According to PBEsol + Landauer transport, the metal-to-metal interface of bcc Mo(001) with an interfacial O dose of 15.1 × 10¹⁴ at/cm² (sequence from the lowest layer up, close-packed atomic rows parallel to each other) (remark: the same calculation in r2SCAN missed its lab check on sharp joins of pure metals; an idealized interface; a lower structure may exist) has a specific resistance of 2.14 fΩ m², a mean electron reflection probability of 73.2 % and a Landauer conductance per area of 0.3419 ×10¹⁵ S/m².
At the r2SCAN + Landauer transport level, hcp Ru asymmetric GB, 68°, (-2 1 1 3)/(-2 1 1 -8) (remark: this method missed its lab check) shows a specific resistance of 0.680 fΩ m², a mean electron reflection probability (incident from the (-2 1 1 3) grain) of 54.5 %, a mean electron reflection probability (incident from the (-2 1 1 -8) grain) of 54.0 % and a Landauer conductance per area of 0.7971 ×10¹⁵ S/m².
According to r2SCAN + Landauer transport, the fcc Ir(111) / 3.5 Cl atoms per nm² / fcc Ir(111) junction (listed from the bottom up, close-packed rows parallel, the two leads twinned) (remark: this method missed its lab check on sharp joins of pure metals; an idealized interface) has a specific resistance of 0.615 fΩ m², a mean electron reflection probability of 53.8 % and a Landauer conductance per area of 0.8754 ×10¹⁵ S/m².
At the LAK + Landauer transport level, the Σ11 (332)[1-10] symmetric tilt grain boundary in CsCl-type NiAl (remark: the same calculation in r2SCAN missed its lab check on pure metals' clean boundaries) shows a specific resistance of 0.830 fΩ m², a mean electron reflection probability of 47.0 % and a Landauer conductance per area of 0.5664 ×10¹⁵ S/m².
According to r2SCAN + Landauer transport, the Σ27 (115)[1-10] symmetric tilt grain boundary in bcc W (remark: this method missed its lab check) has a specific resistance of 1.24 fΩ m², a mean electron reflection probability of 52.0 % and a Landauer conductance per area of 0.4201 ×10¹⁵ S/m².
According to LAK + Landauer transport, the a fault with a vector of about [0.43 -0.36 0.5], which began as the Al-rich antiphase boundary on (2 1 0) with displacement vector 1/2[1 -1 1] in CsCl-type IrAl (remark: the same calculation in r2SCAN missed its lab check on pure metals' clean boundaries; it slid to another displacement vector as it relaxed) has a specific resistance of 5.62 fΩ m², a mean electron reflection probability of 61.4 % and a Landauer conductance per area of 0.1092 ×10¹⁵ S/m².
At the PBEsol + Landauer transport level, 3.5 C atoms/nm² at the interface between MnP-type NiSi(010) and MnP-type NiSi(010) (sequence from the lowest layer up, close-packed atomic rows parallel to each other) (remark: the same calculation in r2SCAN missed its lab check on sharp joins of pure metals; an idealized interface) shows a specific resistance of 1.05 fΩ m², a mean electron reflection probability of 37.5 % and a Landauer conductance per area of 0.3558 ×10¹⁵ S/m².